r2SCAN on HSE06 geometries predicts that the aluminum–silicon complex (Al(B)–Si(B)) in h-boron nitride (P63/mmc, hexagonal) (at the measured lattice, charge 0, spin 1/2, about C1 symmetry, nucleus: N with 2 B at 1.43 to 1.44 Å and 1 Si at 1.71 Å, 1.71 Å from the atom with the most spin) has a ¹⁴N quadrupole coupling constant e²qQ/h of -1.01 MHz and a net unpaired spin inside the atomic Voronoi polyhedron of 0.053 electrons.

r2SCAN on HSE06 geometries gives lithium incorporated on the aluminum sublattice in aluminium nitride (charge +1, spin 3/2, about C3v symmetry, nucleus: N with 3 Al at 1.89 to 1.92 Å and 1 Li at 2.09 Å, with the most spin, mean of 3 alike) a ¹⁴N quadrupole coupling constant e²qQ/h of 4.90 MHz and a net unpaired spin inside the atomic Voronoi polyhedron of 0.666 electrons.

r2SCAN on HSE06 geometries predicts that the arsenic–calcium complex (As(N)–Ca(Ga)) in gallium mononitride (charge +2, spin 1/2, about C1 symmetry, nucleus: N with 4 Ga at 1.94 to 1.97 Å, 3.28 Å from the atom with the most spin) has a ¹⁴N quadrupole coupling constant e²qQ/h of 0.46 MHz and a net unpaired spin inside the atomic Voronoi polyhedron of 0.068 electrons.

r2SCAN on HSE06 geometries predicts that bismuth incorporated on the silicon sublattice in sinoite (disilicon dinitride oxide) (charge -2, spin 1/2, about C1 symmetry, nucleus: N with 3 Si at 1.72 to 1.74 Å, 3.18 Å from the atom with the most spin) (remark: this charge is never the stable one) has a ¹⁴N quadrupole coupling constant e²qQ/h of -2.24 MHz and a net unpaired spin inside the atomic Voronoi polyhedron of 0.069 electrons.